Simulation summary

formula & case & functional & remark & E$_{TS}$ − E$_{IS}$, with the reactants adsorbed separately as the initial state [eV] \\
\hline
reaction Mo(N(CH3)2)4* + O* → Mo(CH3NCH2)(N(CH3)2)3* + OH* on Mo(111) & - & r²SCAN+rVV10//rev-vdW-DF2 & the same calculation in rev-vdW-DF2 missed its lab check & 0.69 \\
surface step Al(C$_{2}$H$_{5}$)$_{3}$Cl* + ScCl$_{2}$* → Al(C$_{2}$H$_{5}$)$_{2}$Cl* + Sc(C$_{2}$H$_{5}$)Cl$_{2}$* on the Al/Sc-terminated (111) face of Al$_{3}$Sc & - & rev-vdW-DF2 & this method missed its lab check; the saddle is only one stage's, and another may be higher; DFT didn't follow the whole path & 0.22 \\
CH$_{2}$CHCH$_{2}$* + O* → CH$_{2}$CCH$_{2}$* + OH* step on the (0001) surface of Ru & - & r²SCAN+rVV10//rev-vdW-DF2 & the same calculation in rev-vdW-DF2 missed its lab check & 1.65 \\
the reaction CH2* + O* → CH* + OH* on Rh(211) & - & r²SCAN+rVV10//rev-vdW-DF2 & the same calculation in rev-vdW-DF2 missed its lab check; the slab's lower magnetic state isn't used & 0.83 \\
reaction Ti(N(CH3)2)2Cl2* + H* → Ti(N(CH3)2)2Cl* + HCl* on Si-terminated C54-TiSi2(111) & - & r²SCAN+rVV10//rev-vdW-DF2 & the same calculation in rev-vdW-DF2 missed its lab check & 1.98 \\
reaction Al(N(CH3)2)3* + TiCpCl3* → Al(N(CH3)2)3Cl* + TiCpCl2* on Al-terminated γ-TiAl(110) & - & rev-vdW-DF2 & this method missed its lab check; close to its periodic image, so may depend on the cell's size & 0.57 \\
surface step AlH$_{3}$* + CoCl$_{2}$* → AlH$_{3}$Cl* + CoCl* on the Al/Co-terminated (110) face of CoAl & - & rev-vdW-DF2 & this method missed its lab check; the program warned about an electronic state; only an estimate, as no saddle converged; the top lies below the separated reactants or products & -0.06 \\
the reaction TaNBr* + H* → TaN* + HBr* on N-terminated ε-TaN(10-11) & - & r²SCAN+rVV10//rev-vdW-DF2 & the same calculation in rev-vdW-DF2 missed its lab check; probably too high; only an estimate, as no saddle converged & 3.41 \\
the reaction IrF6* + Zn* → IrF5* + ZnF* on Ir(111) & - & optB88-vdW//rev-vdW-DF2 & the same calculation in rev-vdW-DF2 missed its lab check; the top lies below the separated reactants or products & -0.03 \\
H transfer from CH$_{3}$OH* to iPr-amd* to form HiPr-amd* and CH$_{3}$O* on Co(0001) & HiPr-amd: N,N'-diisopropylacetamidine, iPr-amd: N,N'-diisopropylacetamidinate & optB88-vdW//rev-vdW-DF2 & the same calculation in rev-vdW-DF2 missed its lab check & 0.42 \\
the reaction WOCl4* + Si* → WOCl3* + SiCl* on Si-terminated tetragonal WSi2(112) & - & r²SCAN+rVV10//rev-vdW-DF2 & the same calculation in rev-vdW-DF2 missed its lab check; the saddle has no imaginary mode on a rigid slab; the barrier may be far too high, as the path may not begin at the reactant's lowest pose & 0.48 \\
reaction SiCl* + H* → HCl* + Si* on Si-terminated hexagonal MoSi2(10-11) & - & RPBE//rev-vdW-DF2 & - & 1.68 \\
CH$_{3}$NCH$_{2}$* + O* → CH$_{3}$NCH* + OH* step on the (110) surface of W & - & rev-vdW-DF2 & this method missed its lab check & 1.55 \\
reaction of adsorbed SiF with adsorbed H to give adsorbed HF and adsorbed Si on the Si-terminated (110) surface of Mo$_{5}$Si$_{3}$ & - & RPBE//rev-vdW-DF2 & - & 2.56 \\